Simulation summary

Task: estimate the r2SCAN with spin–orbit coupling result for RhScSi2 in Pnma (remark: The undoped crystal's own electrons and holes change the coefficient by 10 μV/K or more up to 10²¹ per cm³ at 300 K, up to 10²¹ at 600 K and up to 10²¹ at 900 K, and the second set's often at heavier doping and lower temperature too. Those values hang on the overlap, and on giving electrons and holes the same relaxation time. HSE06 gives these bands no gap).
Answer: thermopower S (undoped, c direction, 300 K) 1 uV/K, thermopower S (undoped, c direction, 600 K) -2 uV/K and thermopower S (undoped, c direction, 900 K) -5 uV/K

Q: What does r2SCAN meta-GGA give for Y3Cu3Sb4 in I-43d?
A: The vibrational Helmholtz energy A_vib at 50 K is 24 meV per atom, the vibrational Helmholtz energy A_vib at 100 K is 19 meV per atom, the vibrational Helmholtz energy A_vib at 200 K is -3 meV per atom, the vibrational Helmholtz energy A_vib at 298 K is -37 meV per atom, the vibrational Helmholtz energy A_vib at 600 K is -185 meV per atom and the vibrational Helmholtz energy A_vib at 1000 K is -442 meV per atom.

Q: What does r2SCAN meta-GGA give for orthorhombic BaF2?
A: The shortest Ba–F bond length is 2.60 Å.

Q: What does r2SCAN meta-GGA give for KSr4B3O9 in Ama2?
A: The constant-volume specific heat capacity at 298 K is 0.530 J g⁻¹ K⁻¹.